Compound & Space group & System & Method & PBEsol energy relative to the mixture of competing phases [meV/atom] \\
\hline
Y4Ga2O9 & P21/c & compare: mixture & PBEsol against the same mixture relaxed again & 34 \\
ScZr6N8 & Fm-3m & compare: mixture & PBEsol against the same mixture relaxed again & 18 \\